compound  space group  method  remark  residual resistivity per at.% of excess Ru (dilute limit, with Ru on Al's site as the compensating defect, at the 2a Al site) [μΩ cm]  residual resistivity per at.% of excess Al (dilute limit, with Al on Ru's site as the compensating defect) [μΩ cm]
tetragonal Al3Ru2  I4/mmm  r2SCAN + defect scattering theory  not checked against measurements  54.1  44.4